Computed values

formula & symmetry & system & method & remark & result \\
\hline
Ni atom dissolved interstitially in amorphous GeO$_{2}$ & - & q = +2, ensemble mean over amorphous models, lowest-energy site in each & r2SCAN & a learned potential made the glass & Bader charge of Ni 1.35 e; net spin moment 2 μB \\
extra Ni atom in organosilicate glass (SiCOH) with CH$_{2}$ as a quarter of its bridges & - & net charge 0, mean of the cells & r2SCAN & the glass is a bond-switching model & Bader charge of Ni (at the start of migration) 0.34 e; net spin moment (at the start of migration) 0.0 μB; distance from Ni to its nearest atom (at the start of migration) 1.59 Å; strain energy of the glass (at the start of migration) 4.15 eV \\
NbAl$_{3}$ & I4/mmm, No. 139 & Ni substituting for Nb & r2SCAN & - & Bader charge of Ni -1.08 e; magnetic moment of Ni 0 μB; relaxation volume -5.6 Å³; shortest Ni-Al distance 2.59 Å \\
one Ni interstitial in FSG (SiOF) with 7% F & - & net charge +1, mean of the cells & r2SCAN & the glass is a bond-switching model & Bader charge of Ni (at the start of migration) 0.76 e; net spin moment (at the start of migration) 1 μB; distance from Ni to its nearest atom (at the start of migration) 1.99 Å; strain energy of the glass (at the start of migration) 0.58 eV \\
Ru & P6$_{3}$/mmc, No. 194 & (0001) cleavage with Ni replacing Ru atoms at the fracture plane, Ni coverage 3.95 atoms nm⁻² or 1 per 4 primitive 1×1 cells of the plane, no net cell charge, cut through a 2.13 Å interlayer gap, Ni embedded in the bulk before separation & r2SCAN & - & Bader charge of Ni 0.02 e; shortest Ni-Ru distance 2.618 Å; expansion normal to the sheet -0.10 Å \\
RhAl & Pm$\bar{3}$m, No. 221 & Ni substituting for Rh & r2SCAN & - & Bader charge of Ni -1.27 e; magnetic moment of Ni 0 μB; relaxation volume -2.2 Å³; shortest Ni-Al distance 2.54 Å; shortest Ni-Rh distance 2.97 Å \\